With GGA-PBEsol, we obtain for ruthenium at the Σ13 (510)[001] symmetric tilt boundary of body-centered cubic Mo (one solute per 0.76 nm² of boundary area) (remark: only its sign in r2SCAN was checked against measurements) a Rice-Wang change in the work of separation per solute atom (negative if embrittling) (solute left where the cleavage finds it) of -0.21 eV.
With r2SCAN+rVV10, we obtain for HCHO adsorbed on the (0001) face of β-Si₃N₄ carrying 6.0 × 10¹⁴ cm⁻² NH₂ and 6.0 × 10¹⁴ cm⁻² NH (0.67 intact molecules per nm²) (remark: not checked against measurements; at best metastable, as a reacted form is lower in r2SCAN+rVV10) an adsorption energy (negative if bound) of -0.40 eV.
Calculations on Cr(CO)₆ on clean Si(100)-p(2×2) with buckled dimers (0.85 intact molecules per nm²) with RPBE-D3//r2SCAN+rVV10 (remark: the same calculation in r2SCAN+rVV10 missed its lab check) yield an adsorption energy (negative if bound) of -0.07 eV.
Calculations on the aqueous-phase hydrolysis of the Al-Sb linkage by water in the Al(OH)₂(H₂O)-SbH₂ cluster representing AlSb (+3 explicit H2O, pure H2O, hydrolysis) with ωB97M-V/SMD//B3LYP-D4 (remark: this method missed its lab check; includes the metal's uptake of water; the metal may hold too few waters) yield an electronic energy of the reactant complex relative to the separated reactants of -63.7 kJ/mol, an electronic energy of the first transition state relative to the separated reactants (Al-Sb breaks) of -48.8 kJ/mol, an electronic energy of the intermediate relative to the separated reactants (with the bond broken and no new group other than water on the metal) of -53.3 kJ/mol, an electronic energy of the second transition state relative to the separated reactants (H transfer) of -35.6 kJ/mol and an electronic energy of the product complex relative to the separated reactants of -119.0 kJ/mol.
With HSE06 on r2SCAN geometries, we obtain for a Zn atom (bonded to 5 O; to 4 O without the defect; 3.46 Å from the defect) at an O vacancy holding two H (charge +2; as one H on metal and a hydroxyl; the missing O was bonded to 1 In, 1 Ga and 2 Zn; nearest metals Ga at 1.8 Å, Zn at 2.1 Å, In at 2.3 Å, Zn at 2.5 Å and Zn at 3.3 Å) in amorphous InGaZnO₄ generated with a cooling rate of 270 K/ps (remark: such values missed their lab check; a learned potential made the glass) a quadrupole coupling C_Q of ⁶⁷Zn of -29.0 MHz.
Calculations on an ordered monolayer of the thiol C4H10S (R-SH → RS* + ½ H2, R = butyl) on adsorbate-free Cu(100) surface (grafting density 4.51 molecules/nm², 2 per simulation cell) with rev-vdW-DF2 (remark: this kind of calculation missed its lab check; without the metal adatoms that real thiolates bind) yield a monolayer thickness (from the uncoated surface's top atom to the molecules', not counting H) of 6.0 Å.
With PBE0-D3(BJ)//ωB97X-D3(BJ), we obtain for the gas-phase dissociative ionization e⁻ + SiH2(NH2)2 → SiH2(NH2) + NH2⁺ + 2 e⁻ (remark: not checked against measurements) a thermochemical threshold energy at 0 K of 15.45 eV.
Calculations on the bond scission of adsorbed BHCl that gives BCl* and H* on ruthenium (0001) with harmonic transition-state theory on RPBE//rev-vdW-DF2 yield a log10 of the backward rate constant in s⁻¹ (300 °C, per site at unit coverages) of 9.1.
With r2SCAN-D4//ωB97X-D3(BJ), we obtain for the gas-phase dissociative electron attachment e⁻ + TiF3(OH) → TiF2(OH)⁻ + F (remark: not checked against measurements) a thermochemical threshold energy at 0 K of 5.45 eV.
Calculations on the reaction C4H12NSi* + NH3 → C4H14N2Si + H* at a full inhibitor layer of bis(dimethylamino)dimethylsilane (bound by SiMe2(NMe2)2 + H* → SiC4H12N* + C2H7N; 0.7 per nm²) on methylated amorphous SiO2 (a model of SiOCH), with 2.8 Si-CH3 and 1.4 OH per nm² (1.45 nm² cell) with rev-vdW-DF2//r2SCAN+rVV10 (remark: r2SCAN+rVV10 missed its lab check on layers' densities and losses; one patch of a glass that a learned potential made; the slab may have a lower form) yield an activation barrier (from the adsorbed state) of 1.38 eV, a transition-state energy (relative to the separated reactants) of 1.04 eV, a reaction energy (from the separated reactants to the adsorbed products) of 0.20 eV, a reaction energy (from the separated reactants to the separated products) of 1.08 eV and a desorption energy of the gaseous product of 0.88 eV.
Calculations on an O vacancy (charge +1; the missing O was bonded to 1 In and 3 Zn; nearest metals In at 1.9 Å, Zn at 2.2 Å, Zn at 2.5 Å, Zn at 2.5 Å and In at 3.3 Å) in a-InZnO (In:Zn = 1:3) with HSE (remark: not checked against measurements; a learned potential made the glass; it may ionize in a larger cell) yield an energy relative to the mean of the two neighbouring charge states (positive if this form is never stable) of 1.00 eV.
With rev-vdW-DF2, we obtain for W on Mo's site beside O on S's site in free-standing monolayer 2H-MoS2 a most stable charge with Fermi level in mid gap of 0.00 e.